Calculated properties

crystal, space group, system, method, remark, result
cleavage of the Si-N bond in Si(NH2)3-NH2 (a Si3N4 model cluster) by aqueous F⁻, -, "explicit solvation by 4 further H2O, 1 mol dm⁻³ etchant, by an associative mechanism", ωB97M-V/C-PCM//B3LYP-D4, this method missed its lab check; the change with temperature is unreliable; ωB97M-V's Si-N barriers are far below those from measured etch rates, decadic logarithm of the Eyring–Polanyi rate per bond in s⁻¹ at 80 °C with etchant at 1 mol dm⁻³ 2.2
beta-silicon nitride, -, "substitutional technetium impurity at the silicon site (TcSi), total magnetization (μB): 2 for q = +1, 1 for q = 0", HSE06, -, (+/0) donor level above the valence band 1.67 eV; donor ionization energy (+/0) 4.09 eV
amorphous InGaZnO4, -, "one N2 molecule, at one cell's bottleneck, in a ring of 4 In, 2 Zn and 6 O atoms, centred 1.84 Å from the nearest atom of the undisturbed glass, closest contact N to Zn 2.06 Å", PBE0-D3(BJ) on r2SCAN+rVV10 geometries, not checked against measurements; a learned potential made the glass; bonds of the glass change; a lower path may be missing, "bottleneck energy of the easiest permeation path through the glass, relative to the permeant in vacuum 3.95 eV; migration energy E_m (deepest site to the peak of the lowest-barrier path across the glass) 2.70 eV"
Sb-doped 2H-MoTe2 (P63/mmc) with 1% of Te sites substituted (2.6×10²⁰ cm⁻³), -, "bulk layered material, ordered neutral dopants, lattice constants fixed at pristine r2SCAN+rVV10 values, SOC neglected", TASK on r2SCAN+rVV10 geometries, the same calculation in HSE06 missed its lab check, calculated E_g(charged) − E_g(neutral) for the undoped host with as many holes in jellium 0.002 eV
CH3CH2CH2CH* → CH3CH2CH2C* + H* on the Si/Ti-terminated C54-TiSi2(131) surface (lattice parameters a < b < c), -, -, RPBE//rev-vdW-DF2, -, reaction barrier measured from the adsorbed reactant 0.84 eV
α-quartz silicon dioxide, -, "complex of a substitutional magnesium impurity at the silicon site and a substitutional magnesium impurity at the silicon site (MgSi–MgSi), energetically preferred configuration in each charge state", HSE06, not checked against measurements, acceptor ionization energy (0/−) 2.94 eV
bixbyite scandia, -, "complex of a substitutional nitrogen impurity at the oxygen site and a substitutional aluminum impurity at the scandium site (NO–AlSc), charge +4, C1 symmetry, local vibrational mode: the 4th highest of 6 found about its light atoms, mainly a stretch of O-Al", r2SCAN, -, fractional contribution to the kinetic energy of the mode from one oxygen atom located 1.74 Å from the defect aluminum 0.63; proportion of the vibrational mode's kinetic energy localised on the aluminum of the defect 0.26; angle between ⟨110⟩ and the displacement of the defect Al atom 8 °
Ti substituting for Al at the Σ3 (111)[1-10] symmetric tilt grain boundary in CsCl-type RuAl, -, 1.62 solute atoms per nm², RPBE, not checked against measurements; the solute's site lies off the boundary plane, "segregation energy relative to the equivalent site in bulk RuAl (negative if bound), most stable site 0.24 eV"
LaF3(0001) slab, -, "ligand transfer F* + SiI4 → I* + SiFI3, which hands I to a top La atom (originally bonded to 9 F), cell area 1.33 nm²", RPBE//r2SCAN+rVV10, not checked against measurements; other bonds change too, "net reaction energy including product desorption, relative to the separated reactants -0.31 eV; reaction energy with products still adsorbed, relative to the separated reactants 0.04 eV; E_des(product) -0.34 eV"
monoclinic zirconium dioxide, P21/c, "complex of a substitutional titanium impurity at the zirconium site and a substitutional fluorine impurity at the oxygen site (TiZr–FO), charge -1, spin 1, on the O site with 3 Zr at a mean 2.09 Å, about C1 symmetry, nucleus: Ti with 6 O at 2.14 to 2.29 Å and 1 F at 2.20 Å, part of the defect and with the most spin", HSE06, -, spin density integrated over the atom's Voronoi cell 1.595 electrons; s contribution to the site's PAW-sphere spin magnetisation 0.007 electrons; net p-electron spin within the atom's projector augmented-wave sphere 0.011 electrons; d-projected spin magnetization within the atom's PAW sphere 1.503 electrons
amorphous In-Ga-Zn oxide (In:Ga:Zn = 1:4:1), -, "In atom (bonded to 5 O at 2.04 to 2.51 Å), defect-free, quenched sample 3", r2SCAN, "such values missed their lab check, which had only other elements; a learned potential made the glass", ¹¹⁵In C_Q -295 MHz; quadrupolar asymmetry parameter η_Q 0.47
RhCl(PF3)2 adsorbed on Rh(111) precovered with 10.2 O per nm², -, 1.57 nm² cell, rev-vdW-DF2, this method missed its lab check on clean surfaces; it may split as it lands, ΔE_ads relative to the clean surface (positive = weaker adsorption) 1.01 eV
CuAl2, I4/mcm, "Mn-Mn pair (Mn on Cu's site), θ phase structure, 96-site supercell", r2SCAN, -, d(Mn–Mn) in the lowest-energy structure found 2.33 Å
gallium antimonide-I, -, "complex of an antimony vacancy defect and a gallium vacancy defect (VSb–VGa), energetically preferred configuration in each charge state", r2SCAN, not checked against measurements, "Ω_rel for q = -2 with E_F at the valence-band maximum -36.6 Å^3; trace of the relaxation volume tensor for q = -2, E_F at the CBM -81.8 Å^3; biaxial strain coefficient of the defect formation energy ((001) plane, tensile positive), lowest value over all orientations, charge state -2, Fermi energy at the valence-band edge 107 meV/%; max. slope of formation energy vs. (001) biaxial tensile strain across orientational variants of the defect, q = -2, E_F = VBM 207 meV/%; dE_f/dε for uniaxial stress ∥ [110] (ε > 0 in tension, q = -2, E_F = E_VBM, min. over orientations) 46 meV/%; strain coefficient of the formation energy (tension positive) for uniaxial loading along [110] with free lateral relaxation, most positive over orientations, charge -2, Fermi level at E_V 154 meV/%"
vitreous Al3O3N, -, "reaction Al-O + HBr → Al-Br + H-O of one molecule with one Al-O bond, at one 1.79 Å bond picked as typical, with the attacked Al bonded to 2 O and 2 N, and the leaving O to 3 Al at angles of 119° and 139° to the bond, in the product", r2SCAN+rVV10, a learned potential made the glass; other bonds change too; the molecule falls apart with no barrier, Bader atomic charge Q of the attacked aluminum centre 2.41 e; Bader effective charge of the departing O atom -1.55 e; atoms-in-molecules (AIM) net charge of the molecule's bromine -0.84 e; QTAIM charge of the transferred H atom 0.63 e
N_O with added F near the a-SiO2/a-InGaZnO4 interface, -, "6.5 Å deep in a-InGaZnO4, measured from interface 1", HSE06, one site in one model; shallow levels aren't counted; includes a wider rearrangement of the stack; its depth differs with its charge, "equilibrium trap charge state with E_F at E_v of a-InGaZnO4 6 e; q(E_F = E_CBM), a-InGaZnO4 -2 e"
ferroelectric orthorhombic hafnia, -, "complex of a substitutional silicon impurity at the hafnium site and a substitutional carbon impurity at the oxygen site (SiHf–CO), charge -1, spin 1/2, on the O site with 4 Hf at a mean 2.18 Å, about C1 symmetry, nucleus: Hf with 6 O at 2.05 to 2.29 Å and 1 C at 2.42 Å, 2.42 Å from the atom with the most spin", HSE06, this charge is never the stable one; the electron may be partly the host's own; the isotropic part lacks core polarization, isotropic component of the ¹⁷⁷Hf hyperfine tensor -13.1 MHz; dipolar ¹⁷⁷Hf hyperfine coupling constant T (A∥ = a_iso + 2T) 0.94 MHz
"amorphous multicomponent oxide with In, Ga and Zn cations in a mole ratio of 1:2:1", -, "O atom (bonded to 1 In, 1 Ga and 1 Zn; 2.90 Å from the defect) at an O vacancy (charge 0; the missing O was bonded to 1 In and 2 Ga; nearest metals Ga at 1.5 Å, Ga at 1.6 Å, In at 2.3 Å, Zn at 2.9 Å and Zn at 2.9 Å)", HSE06 on r2SCAN geometries, such values missed their lab check; a learned potential made the glass, ¹⁷O NMR quadrupolar coupling parameter C_Q 3.40 MHz
"a free-standing (100) film of 6 cation layers cut from cubic (fluorite, Fm-3m) CeO2", -, with 3 HF taken up on each face per 29 Å² cell, PBEsol on r2SCAN+rVV10 geometries, not checked against measurements, "γ_surf (mean of both faces, relative to the crystal and free HF at 0 K) -1.1 J m⁻²; film energy relative to the bulk cubic (fluorite, Fm-3m) phase and free HF molecules at 0 K -332.8 meV per cation; adsorption energy per HF relative to the bare film (negative if favorable) -1.670 eV"
a 6-atom Fe cluster on bare TiC(100), -, unreacted with the surface, RPBE, the same calculation in r2SCAN+rVV10 missed its lab check; its magnetic state differs between methods, E_upright/heaped − E_flat 0.10 eV
"anatase TiO2:Mg,Sb (4 Mg and 8 Sb at Ti sites, 12-formula-unit cell)", -, "lowest-energy configuration found, zero stress, space group Cm, ideal anatase axes with a ≤ b", PBEsol, "the same calculation in PBEsol on the r2SCAN+rVV10 structure missed its lab check; the gap is narrow, which makes responses unsure", ε_∞ along a 4.07; ε^∞_bb 3.97; ε_∞ along c 4.05
F_O in amorphous In-Ga-Zn-O (In:Ga:Zn = 2:1:2), -, site mean, DD-PBE0 + transition-state theory with r2SCAN prefactors, a learned potential made the glass; not checked against measurements; a lower hop is often missed; one hop doesn't show how mobile it is, "log10 ν for the lowest-barrier F move to another site, ν in s⁻¹, q = +1, at 100 °C -6.7; log10 ν for the lowest-barrier F move to another site, ν in s⁻¹, q = +1, at 250 °C -1.0; log10 ν for the lowest-barrier F move to another site, ν in s⁻¹, q = +1, at 400 °C 2.2"
bulk solid YF3, Pnma, etch reaction YF3(s) + 3 HCOOH(g) → Y(HCOO)3(g) + 3 HF(g), ωB97M-V//r2SCAN+rVV10, only r2SCAN+rVV10 has a lab check's verdict, energy of the overall reaction per atom removed 4.14 eV
non-crystalline Ga-Zn oxide of metal composition Ga:Zn = 1:2, -, "O atom (bonded to 1 Ga and 3 Zn; 2.46 Å from the defect) at an O vacancy holding two H (charge +2; as one H on metal and a hydroxyl; the missing O was bonded to 2 Ga and 1 Zn; nearest metals Ga at 1.9 Å, Ga at 1.9 Å, Ga at 2.9 Å, Zn at 3.0 Å and Zn at 3.3 Å)", LAK on r2SCAN geometries, such values missed their lab check; a learned potential made the glass, ¹⁷O NMR quadrupolar coupling parameter C_Q 2.88 MHz